zinc-blende ZnS(110), with one H2S for each top Zn, a third of them split into SH and H, etch step *Zn + *SH + HBr(g) → *Zn-Br + H2S(g) (HBr turning SH into H2S), 1.22 nm² cell
functional: rev-vdW-DF2//r2SCAN+rVV10
remark: not checked against measurements; a barrierless path may exist; the reference surface relaxed to a lower form; the saddle covers only part of the step
activation energy barrier, intermediate as reference: 0.38 eV
saddle-point energy relative to the separated reactants: -0.09 eV

amorphous HfO₂ film surface with an areal OH density of 6.7/nm², (cyclopentadienyl)tris(dimethylamido)hafnium adsorbed on a full inhibitor layer of benzenethiol (bound by PhSH + OH* → C6H5S* + H2O; 4.2 per nm²), less one molecule per cell,, slab cell with a surface area of 1.19 nm²
functional: r2SCAN+rVV10
remark: not checked against measurements; one patch of a glass that a learned potential made
molecular adsorption energy (negative if bound): -0.90 eV

H₂PO₄⁻-promoted hydrolytic scission of the Si–N bond of the Si3N4 model cluster Si(NHSiH₃)₃-NH₂ in water, 3 extra explicit H2O, [etchant] = 1 M, associative alternative to the lowest pathway found
functional: PBE0-D3(BJ)/SMD//B3LYP-D4
remark: this method missed its lab check; ωB97M-V's Si-N barriers are far below those from measured etch rates
Gibbs free energy barrier at 25 °C (largest rise from the reactants or any preceding minimum): 64.2 kJ/mol

amorphous oxide of In and Zn in the atomic ratio 1:5, In atom (bonded to 5 O; 2.91 Å from the defect) at interstitial H (charge -1; as a hydroxyl; nearest metals Zn at 2.4 Å, Zn at 2.5 Å, In at 2.6 Å, Zn at 2.7 Å and In at 2.9 Å)
functional: DFT (r2SCAN)
remark: such values missed their lab check, which had only other elements; a learned potential made the glass; it may ionize in a larger cell; metals trap two of the electrons, and in HSE06 such forms are almost never as stable as charge +1
indium-115 quadrupolar coupling C_Q: -165 MHz
electric field gradient asymmetry parameter: 0.82

the reaction H2* → 2 H* on Ru(0001) precovered with 1.9 acac per nm², 1.59 nm² cell, acac: acetylacetonate
functional: harmonic transition-state theory on rev-vdW-DF2
remark: this method missed its lab check on clean surfaces' barriers
log10(k_rev/s⁻¹) at 300 °C, per site at unit coverages: 6.6
log10 of the probability of reaction per impinging gas molecule at 300 °C, provided the layer does not block it: 0.0

a 4-atom Mo cluster on bare tetragonal W2N(001), of the β-Mo2N type, lowest form found, unreacted with the surface
functional: r2SCAN+rVV10
remark: this method missed its lab check; rests on an intact structure that is metastable against reacting with the surface; the slab's magnetism may be an artefact; the surface is metastable, as it has a lower form
island binding energy per atom with respect to well-separated adatoms (> 0 if bound): 0.67 eV
adatom detachment energy (one atom, final state an isolated adatom): 1.06 eV
E/atom above the bulk metal: 1.15 eV
cluster binding energy per atom with respect to atoms in vacuum (> 0 if bound): 4.84 eV
fragmentation energy into adsorbed clusters of 2 and 2 atoms: 1.77 eV

Si-terminated (021) surface of C49-TiSi₂ containing one F-on-Ti point defect at a depth of 1.0 Å, axes a < c < b, F relaxes off the site
functional: RPBE on rescaled rev-vdW-DF2 geometries
remark: the same calculation in rev-vdW-DF2 missed its lab check on pure metals; the real surface would probably be partly covered by its own adatoms; metastable, as the impurity lies over 1 eV lower away from the site
ΔE for host + HF(g) → host with F replacing one Ti + ½ H₂(g) + Ti(s): 2.96 eV
energy of segregation from the corresponding site 4.5 Å deep to this site (negative if favorable): -1.37 eV

the reaction Mo(N(CH3)2)* → Mo* + N(CH3)2* on Mo(110) precovered with 10.7 O per nm², 1.12 nm² cell
functional: harmonic transition-state theory on RPBE//rev-vdW-DF2
remark: the layer rearranges into a higher form than its reference, and a lower one may exist; the layer has a lower arrangement that the search missed; the barrier may be too high, as the path starts above the reactants' lowest state
log10 of the forward rate constant in s⁻¹ at 200 °C: -5.6
log10 of the forward rate constant in s⁻¹ at 300 °C: -2.3
log10 of the forward rate constant in s⁻¹ at 400 °C: 0.0

amorphous indium gallium oxide (1:1 In:Ga) with one O replaced by Cl, O site with d(O–Ga) = 1.83 Å and d(O–In) = 2.11, 2.16 Å in the defect-free cell
functional: HISS
remark: a learned potential made the glass; not checked against measurements; one site in one model
transition level (+/-) below E_c: -0.58 eV

aqueous half-reaction [Cu(OH)3(H2O)] + H2O + H⁺ + e⁻ ⇌ [Cu(OH)2(H2O)3]
functional: PBE0-D3(BJ)/SMD//B3LYP-D4 with 12 explicit outer waters
remark: the method's mean absolute error on like measurements is 0.19 V
standard electrode potential vs SHE: 2.17 V

amorphous InGaZnO4 of low density (5.24 g/cm³), O atom (bonded to 2 In, 1 Ga and 1 Zn at 1.87 to 2.27 Å), defect-free, quenched sample 4
functional: HSE06 on r2SCAN geometries
remark: such values missed their lab check; a learned potential made the glass
C_Q (e²qQ/h) of ¹⁷O: -3.13 MHz

YPdGa₂ (space group Cmcm, No. 63), geometry optimized at the r²SCAN level, axis convention a < c < b
functional: LAK + Boltzmann transport with a constant mean free path
remark: not checked against measurements
transverse orbital magnetoresistance Δρ/ρ at Bλ = 100 T nm (averaged over three axes): 0.74 %
transverse orbital magnetoresistance Δρ/ρ at Bλ = 1000 T nm (averaged over three axes): 24 %
orbital LMR at B × MFP = 100 T nm (mean of three axes): 0.27 %
orbital LMR at B × MFP = 1000 T nm (mean of three axes): 8.4 %